Simulation summary

Within r²SCAN+U, Mn₅TiP₆O₂₄ (space group P1) is found to have a theoretical density of 3.38 g/cm3 and an energy relative to competing phases of 37 meV per atom.
monoclinic barium bismuthate (space group C2/m) was studied in r²SCAN+rVV10, where its theoretical density equals 7.99 g/cm3, its energy relative to competing phases equals -23 meV per atom and its crystal binding energy relative to isolated atoms equals 4.74 eV per atom. As measured, BaBiO3 (orthorhombic) has a density of 7.88 g/cm³.
Within PBE0, Ca24Mg7PtO32 (space group C2/m) is found to have a theoretical density of 3.73 g/cm3 and an energy relative to competing phases of 101 meV per atom.
Within r²SCAN, β-molybdenum digermanide (space group I4/mmm) is found to have a theoretical density of 8.87 g/cm3, an energy relative to competing phases of 47 meV per atom, a crystal binding energy relative to isolated atoms of 4.55 eV per atom and a DOS at E_F of 0.12 per eV per atom. In experiments on MoGe2 (I4/mmm), the density is 8.91 g/cm³ (β, MoSi2 type, X-ray).